Computed values

| crystal | space group | case | theory | remark | result |
|---|---|---|---|---|---|
| Ga4Al2N3P3 | P3m1 | cadmium-for-gallium substitution (Cd_Ga) (site 1 of 4), 1 in 12 | HSE | doubtful: the step to a band edge, which was taken from another method's bands, may not hold here | calculated gap between filled and empty levels 0.000 eV |
| GaVC2 | P1 | germanium-for-gallium substitution (Ge_Ga) (site 5 of 5), 1 in 10 | r²SCAN | - | calculated widest gap near the Fermi level 0.549 eV; calculated gap between filled and empty levels 0.000 eV |
| ordered Na0.25Li0.75H | Pm-3m | - | GGA-PBEsol | - | shear modulus (Hill average) 33.78 GPa; Young's modulus (Hill average) 75.85 GPa; energy of mixing from LiH and NaH in the Fm-3m structure 53.54 meV/atom |
| β-Sn3N4 | P63/m | (0001) surface, 3.4 Å film | r²SCAN | doubtful: it includes the strain energy of another functional's geometry | surface energy 1.0 J/m² |